ordered InSb0.75P0.25 (No. 25) was studied in HSE, where its calculated band-gap energy equals 0.25 eV.

Ga3GeTi12 (No. 47) was studied in r²SCAN (remark: the magnetic order is undecided), where its net magnetic moment μ equals 0.08 μB per atom.

Within r²SCAN, Ba2Ag2Sn (C2/c) is found to have an enthalpy of formation of -0.49 eV per atom.

TbTeI (Pmmn) was studied in rev-vdW-DF2 (remark: 4f levels left out), where its calculated band-gap energy equals 1.23 eV.